r²SCAN+rVV10 with HSE06 band edges run on Cmmm Nb5B6(010) on F-43m GaP(110) (remark: this method failed a lab check: a barrier's change between two metals on one substrate) finished: electron barrier = 1.47 eV, hole barrier = 0.75 eV
r²SCAN+rVV10 with HSE06 band edges run on monolayer MoSSe (S side down)/Mg(0001) (remark: this method failed a lab check: a barrier's change between two contacts, against spectra) finished: electron barrier = 0.275 eV, hole barrier = 1.672 eV
r²SCAN with HSE06 band edges run on Zr2Ni deposited on β-Ga2O3(001) (remark: this method failed its lab check) finished: electron barrier = -0.12 eV, hole barrier = 4.30 eV
r²SCAN+rVV10 with HSE06 band edges run on VRh3(100) (Pm-3m)/MgGeN2(010) (Pna2_1) interface (remark: this method failed a lab check: a barrier's change between two metals on one substrate) finished: electron barrier = 1.42 eV, hole barrier = 2.74 eV
r²SCAN with hybrid band edges run on amorphous Sc0.6Zr0.4O1.7/monolayer WSe2 (remark: a learned potential made the glass; this method failed its lab check) finished: electron barrier = 1.567 eV, hole barrier = 2.307 eV
r²SCAN+rVV10 with HSE06 band edges run on HfH2(101) (I4/mmm)/ZnIn2Se4(001) (I-4) interface (remark: this method failed a lab check: a barrier's change between two metals on one substrate) finished: electron barrier = 0.40 eV, hole barrier = 1.42 eV
r²SCAN+rVV10 with HSE06 band edges run on La2SiO5(100) with a Zn(0001) overlayer finished: electron barrier = 2.63 eV
r²SCAN+rVV10 with HSE06 band edges run on NbN(10-10) (P-6m2)/MgAl2O4(100) (Fd-3m) interface (remark: this method failed a lab check: a barrier's change between two metals on one substrate) finished: electron barrier = 3.99 eV
r²SCAN with HSE06 band edges run on Sb deposited on H-terminated diamond(111) (remark: this method failed its lab check) finished: electron barrier = 4.82 eV, hole barrier = 0.48 eV
r²SCAN+rVV10 with HSE06 band edges run on NbC(100) (Fm-3m)/GdScO3(001) (Pnma) interface (remark: this method failed a lab check: a barrier's change between two metals on one substrate; 4f levels left out) finished: electron barrier = 2.73 eV, hole barrier = 3.55 eV
r²SCAN+rVV10 with HSE06 band edges run on La(111) (Fm-3m)/Zr2N2S(0001) (P6_3/mmc) interface (remark: this method failed a lab check: a barrier's change between two metals on one substrate) finished: electron barrier = -0.30 eV, hole barrier = 1.74 eV
r²SCAN with HSE06 band edges run on Gd deposited on InP(001) (remark: this method failed a lab check: a barrier's change between two contacts on one III–V crystal; this method failed a lab check: a barrier's change between two nitrides or other such compounds on Si or Ge; 4f levels left out) finished: electron barrier = -0.11 eV, hole barrier = 1.44 eV
r²SCAN with HSE06 band edges run on AuGa2 deposited on AlGaSb2(110) (remark: this method failed a lab check: a barrier's change between two contacts on one III–V crystal; this method failed a lab check: a barrier's change between two nitrides or other such compounds on Si or Ge) finished: electron barrier = 0.40 eV, hole barrier = 0.45 eV
r²SCAN+rVV10 with HSE06 band edges run on P63/mmc Ta4AlC3(0001) on I-42d CuInSe2(110) (remark: this method failed a lab check: a barrier's change between two metals on one substrate) finished: electron barrier = -0.07 eV, hole barrier = 0.81 eV
r²SCAN+rVV10 with HSE06 band edges run on PtGe(101) (Pnma)/Al2O3(01-12) (R-3c) interface (remark: this method failed a lab check: a barrier's change between two metals on one substrate) finished: electron barrier = 4.24 eV, hole barrier = 3.96 eV
r²SCAN with HSE06 band edges run on FeNi3 deposited on 4H-SiC(000-1) (remark: this method failed its lab check) finished: electron barrier = 1.13 eV, hole barrier = 2.01 eV
r²SCAN+rVV10 with HSE06 band edges run on α-silicon nitride-type Si3N4(0001) with an Au(001) overlayer finished: electron barrier = 4.25 eV
r²SCAN with HSE06 band edges run on HfB2 on 3C-SiC(001) (remark: this method failed its lab check) finished: electron barrier = 0.60 eV, hole barrier = 1.63 eV
r²SCAN with HSE06 band edges run on MoSi2 deposited on β-Ga2O3(001) (remark: this method failed its lab check) finished: electron barrier = 0.32 eV, hole barrier = 3.86 eV
r²SCAN+rVV10 with HSE06 band edges run on YSb(100) (Fm-3m)/TmN(100) (Fm-3m) interface (remark: this method failed a lab check: a barrier's change between two metals on one substrate; 4f levels left out) finished: electron barrier = 0.24 eV, hole barrier = 0.69 eV
r²SCAN+rVV10 with HSE06 band edges run on TiSb2(112) (I4/mcm)/Mg2PN3(100) (Cmc2_1) interface (remark: this method failed a lab check: a barrier's change between two metals on one substrate) finished: electron barrier = 2.66 eV, hole barrier = 2.49 eV
r²SCAN+rVV10 with HSE06 band edges run on Rh(111) (Fm-3m)/Ba2ZrS4(001) (I4/mmm) interface (remark: this method failed a lab check: a barrier's change between two metals on one substrate) finished: electron barrier = -0.86 eV, hole barrier = 2.22 eV
r²SCAN with HSE06 band edges run on NbGa3 deposited on Cd2SeTe(001) (remark: this method failed its lab check) finished: electron barrier = 0.05 eV, hole barrier = 1.04 eV
r²SCAN+rVV10 with HSE06 band edges run on Nb(110) on Al2O3(100) (β-gallia structure) finished: electron barrier = 2.00 eV